First-principles data

r2SCAN+rVV10 predicts that a gain peak (mostly the rock of CH3 bonded to N; the higher in wavenumber of 2 such) in the infrared difference spectrum (after less before, reacting groups only, field normal to the surface, 20 cm-1 line width) of the step SiMe3(NMe2) → SiMe3* + NMe2* on pristine α-Al₂O₃(0001) (cell covering 1.4 square nanometres) (remark: not checked against measurements; the product may have lower forms) has an increase in I_IR per cell, reported as one line of the same peak amplitude of 27 km/mol.
r2SCAN+rVV10 gives a gain peak (mostly the antisymmetric deformation of CH3 bonded to N; the lower in wavenumber of 2 such) in the infrared difference spectrum (after less before, reacting groups only, field normal to the surface, 20 cm-1 line width) of the step N-H* + SiMe3(NMe2) → N-SiMe2(NMe2)* + CH4 on β-Si₃N₄(0001) functionalized with NH₂ at 6.0/nm² and NH at 6.0/nm² (cell covering 1.5 square nanometres) (remark: not checked against measurements; the product may have lower forms) an increase in I_IR per cell, reported as one line of the same peak amplitude of 6.0 km/mol.
r2SCAN+rVV10 gives a gain peak (mostly the antisymmetric C-H stretch of CH3 bonded to C; the lower in wavenumber of 2 such) in the infrared difference spectrum (after less before, reacting groups only, field normal to the surface, 20 cm-1 line width) of the step O-H* + Hf(NEtMe)4 → O-Hf(NEtMe)3* + HNEtMe on Ge(100)-(2×1) with 0.5 ML OH and 0.5 ML H (one of each on every dimer, OH all on one side of the row) (cell covering 1.3 square nanometres) (remark: not checked against measurements; this method's intensities are noisy on Si and Ge, and weak ones by twofold or more; the product may have lower forms) an increase in I_IR per cell, reported as one line of the same peak amplitude of 13 km/mol.
r2SCAN+rVV10 gives a gain peak (mostly the antisymmetric deformation of CH3 bonded to N; the higher in wavenumber of 2 such) in the infrared difference spectrum (after less before, reacting groups only, field normal to the surface, 20 cm-1 line width) of the step O-H* + SiMe2(NMe2)2 → O-SiMe(NMe2)2* + CH4 on OH-terminated amorphous SiO₂ (4.1 OH nm⁻²) (cell covering 1.5 square nanometres) (remark: not checked against measurements; one small patch, and a learned potential made the glass; the product may have lower forms) an increase in I_IR per cell, reported as one line of the same peak amplitude of 6.6 km/mol.